crystal  space group  case  method  result
orthorhombic BiInRbCs2As  Ima2, no. 46  -  r2SCAN+rVV10  E_form -0.57 eV atom⁻¹
wurtzite BeO  P63mc, no. 186  -  a fit to the RPA's screening (on r2SCAN's bands)  range-separation parameter of the model dielectric function 1.54 Å⁻¹
chalcopyrite CdSiSb2  -  (100) surface plane  r²SCAN  specific surface energy 0.55 J m⁻²
triclinic Pt10Bi7O24  P1, no. 1  -  GGA-PBEsol  magnetic moment per atom 0.00 μB per atom
rhombohedral Mg2N  R-3m, no. 166  spin-orbit: if heavy  phonons alone in r2SCAN, at 300 K  r2SCAN electron-phonon resistivity at 300 K, SOC-corrected where applicable 24.08 μΩ-cm; electron λ_mfp (300 K, r2SCAN, any SOC correction applied) 8.9 nm
CoAl5Te3O18  C2/m  -  r²SCAN  compression modulus 230 GPa
AgFe2Se3  Pnma  -  r²SCAN  site magnetic moment (max.) 3.33 μ_B; saturation magnetization 0.00 T; ferromagnetic stabilization energy relative to the lowest competing magnetic order -365 meV per magnetic atom
hexagonal Li11O6  P63/mmc, no. 194  -  HSE  calculated minimum vertical gap between the valence and conduction bands 2.68 eV
triclinic Sb2Br5Cl  P1, no. 1  -  r2SCAN+rVV10  mass density 3.93 g/cm3; energy relative to competing phases 46 meV per atom; atomization energy per atom 2.46 eV atom⁻¹
trigonal MnAgSe2  P3m1, no. 156  -  r²SCAN  magnetic moment per atom 1.00 μB per atom
orthorhombic Ge6S7  Cmcm, no. 63  start: r²SCAN  G0W0 from r2SCAN  minimum direct G0W0 band gap (r2SCAN starting point) 1.82 eV; lowest direct bandgap relative to the fundamental bandgap (one-shot GW from r2SCAN) 0.07 eV
cubic Be4IrEr  F-43m, no. 216  temperature: 300  r²SCAN  r2SCAN BTE lattice thermal conductivity along c at 300 K 4.63 W/m·K